{"compound": "ordered In0.75Ga0.25S", "space_group": "Cm, no. 8", "method": "rev-vdW-DF2", "directionally averaged hole effective mass (harmonic mean) [m_e]": 0.241}